Computed values

At the GGA-PBEsol level, Zr2HfN (Immm) shows a lowest optical phonon at the zone centre (negative if imaginary) of 129.8 cm⁻¹, an electron-phonon coupling constant λ of 0.364 and an electrons' mean free path at 300 K of 5.446 nm.

At the GGA-PBEsol level, Y2Sc2Se3S (Pm) (-1% biaxial strain in the (001) plane) shows a lowest optical phonon at the zone centre (negative if imaginary) of 96.61 cm⁻¹.

According to GGA-PBEsol, C49 TiSi2 (+3% [001] uniaxial strain) has a lowest optical phonon at the zone centre (negative if imaginary) of 193.1 cm⁻¹.

At the GGA-PBEsol level, Cu3Ni3Sn2 (Fmmm) (-3% (100) biaxial strain) shows a lowest optical phonon at the zone centre (negative if imaginary) of 75.23 cm⁻¹.

At the GGA-PBEsol level, ZnHfO3 (R3c) (+1.5% [1-100] uniaxial strain) shows a lowest optical phonon at the zone centre (negative if imaginary) of 76.22 cm⁻¹, a mean electronic relative permittivity of 4.843 and a long-wavelength refractive index (mean over directions) of 2.201.

At the MACE-MPA-0 (machine-learned potential) level, Nb5Zn (Cmmm) shows a lowest optical phonon at the zone centre (negative if imaginary) of 80.64 cm⁻¹.

At the SevenNet-l3i5 (machine-learned potential) level, Al3Sc2Au2Zn (P-4m2) shows a lowest optical phonon at the zone centre (negative if imaginary) of 39.34 cm⁻¹.

At the HSE12s level, GaSb3N3As (P3m1) shows a lowest optical phonon at the zone centre (negative if imaginary) of 14.69 cm⁻¹.